Computed values

[r²SCAN+D3(BJ)] La₈PtAu₂ [C2/m], (110)-oriented surface, thickness t = 15.0 Å (remark: doubtful: it includes the strain energy of another functional's geometry): specific surface energy = 1.05 J m⁻²
[HSE06] CoAu₃Cu₂Sn₆ [C2/m], (100)-oriented surface, thickness t = 19.4 Å (remark: doubtful: it includes the strain energy of another functional's geometry): specific surface energy = 0.87 J m⁻²
[PBEsol] Mg6RhBi2 [P-62m], (10-10) surface, 7.0 Å film: specific surface energy = 0.54 J m⁻²
[GAM] VHf2NbC4 [C2/m], (010) surface, 7.9 Å film (remark: doubtful: it includes the strain energy of another functional's geometry): specific surface energy = 2.83 J m⁻²